Crystal, Space group, Method, Shear modulus [GPa], Tensile modulus [GPa]
rhombohedral Ca2AsBr, R-3m, r2SCAN+rVV10, 23.4, 58
rhombohedral Sr2SbBr, R-3m, r2SCAN+rVV10, 15.9, 40